Computed values

The initial uptake of MoCl5 after the inhibitor trichloro(propyl)silane (100 Pa; a layer with a one-molecule gap in each cell wherever it stays) on bare Mo(110) versus amorphous SiO2 with 4.1 OH per nm² (precursor at 10 Pa) was studied in transition-state theory on rev-vdW-DF2//r²SCAN+rVV10 (no better than guessing on published processes) (remark: this method missed its lab check on sticking probabilities; first steps on ideal surfaces, not a film's selectivity; one patch of a glass that a learned potential made; the slab has a lower form; this approach missed its lab check on selectivity; uptake on Mo(110) may be too high; uptake on SiO2 may be too low), where its base-10 logarithm of the uptake rate on Mo(110) relative to SiO$_2$ at 250 °C equals 2.0.
Sb on Si's site in alpha-quartz SiO2 in P3221 (charge 0, spin 1/2, about C1 symmetry, nucleus: O with 1 Si at 1.63 Å and 1 Sb at 1.99 Å, 1.99 Å from the atom with the most spin) was studied in PBEsol on HSE06 geometries, where its ¹⁷O A$_{iso}$ equals -79.5 MHz, its anisotropic ¹⁷O hyperfine coupling constant b (A∥ = a + 2b) equals -40.1 MHz and its atomic spin population (Voronoi partitioning) equals 0.239 electrons.
A Si dangling bond (backed by three Si, a centre of the Pb family) near the interface of Si(110)/SiO$_2$ system (0.8 Å into the Si from interface 2) was studied in DFT-HSE06 (remark: one site in one model), where its net magnetic moment (spin only) in charge state 0 equals 1 μ_B, its nearest-neighbor distance of the Si atom, to Si, charge state 0 equals 2.329 Å, its IAO atomic charge of Si for the defect in charge state 0 equals -0.09 e and its max. Hirshfeld spin per atom (Si, q = 0) equals 0.56 μ_B.
Within DFT-r2SCAN, a Ga atom (bonded to 4 O; 3.56 Å from the defect) at an O vacancy (charge 0; the missing O was bonded to 3 Ga; nearest metals Ga at 1.5 Å, Ga at 1.9 Å, Ga at 2.5 Å, Ga at 3.1 Å and Ga at 3.5 Å) in gallium zinc oxide (amorphous, 5 Ga per 1 Zn) (remark: not checked against measurements; a learned potential made the glass; with the core hole its sign may differ) is found to have a Ga 1s XPS binding energy shift (initial-state approximation) referenced to the mean of all Ga sites in the defect-free film of -0.57 eV and a defect-induced initial-state shift in the Ga 1s binding energy of the same atom of 0.03 eV.